Calculated properties

* amorphous InGaZnO4 of low density (5.53 g/cm³), O atom (bonded to 1 In and 2 Ga; 2.73 Å from the defect) at an O vacancy holding two H (charge +2; as one H on metal and a hydroxyl; the missing O was bonded to 2 In and 2 Zn; nearest metals In at 1.9 Å, In at 2.1 Å, Zn at 2.4 Å, Zn at 3.1 Å and Ga at 3.6 Å): LAK on r²SCAN geometries (remark: such values missed their lab check; a learned potential made the glass) quadrupole coupling C_Q of ¹⁷O 5.25 MHz